We ran rev-vdW-DF2 on W4Te3Se5 (space group Cm) and found that its theoretical band gap is 0.86 eV.

When Cu2AgPt2 (space group I4mm) is calculated with LDA, the theoretical band gap is 0.00 eV.